When a regular Ga atom (as a self-trapping site) near the interface of amorphous SiO2 on amorphous InGaZnO4 (z = 5.4 Å into a-InGaZnO4 (z = 0 at interface 1), bonding neighbors: 4 O) is calculated with r²SCAN (remark: one site in one model; shallow levels aren't counted), the q for E_VBM ≤ E_F ≤ E_CBM in a-InGaZnO4 is 0.00 e.
We ran r²SCAN on La on Al's site near the interface of amorphous Al2O3 on amorphous InGaZnO4 (1.1 Å into the amorphous Al2O3 from interface 1) (remark: one site in one model; shallow levels aren't counted; includes a wider rearrangement of the stack) and found that its q for E_VBM ≤ E_F ≤ E_CBM in a-InGaZnO4 is 0.00 e.